{"formula": "Ta2Si", "sg": "I4/mcm", "case": "added Ta atom, having taken the site of one Si, which it pushed off", "xc": "r2SCAN + dilute-defect thermodynamics", "remark": "not checked against measurements", "low-temperature effective formation energy at exact stoichiometry [eV]": 7.75}
{"formula": "Al8Mo3", "sg": "C2/m", "case": "added Mo atom, on the Al sublattice, displacing the host Al, monoclinic cell with β = 101°", "xc": "r2SCAN + dilute-defect thermodynamics", "remark": "not checked against measurements", "low-temperature effective formation energy at exact stoichiometry [eV]": 5.75}
{"formula": "Zr4Al3", "sg": "P6/mmm", "case": "added Zr atom, having replaced one Al by kick-out, that Al pushed off its site", "xc": "RPBE + dilute-defect thermodynamics", "remark": "not checked against measurements", "low-temperature effective formation energy at exact stoichiometry [eV]": 4.58}
{"formula": "Al3Ta", "sg": "I4/mmm", "case": "added Ta atom, having taken the site of one Al, which it pushed off, D022 structure", "xc": "PBEsol + dilute-defect thermodynamics", "remark": "not checked against measurements; a host atom left its site as it relaxed; may not be converged with the cell's size", "low-temperature effective formation energy at exact stoichiometry [eV]": 5.33}
{"formula": "CuAl", "sg": "C2/m", "case": "added Al atom, on the Cu sublattice, displacing the host Cu, monoclinic cell with β = 125°", "xc": "PBEsol + dilute-defect thermodynamics", "remark": "not checked against measurements", "low-temperature effective formation energy at exact stoichiometry [eV]": 0.95}
{"formula": "Al3Lu", "sg": "Pm-3m", "case": "added Lu atom, having replaced one Al by kick-out, that Al pushed off its site", "xc": "PBEsol + dilute-defect thermodynamics", "remark": "not checked against measurements", "low-temperature effective formation energy at exact stoichiometry [eV]": 3.90}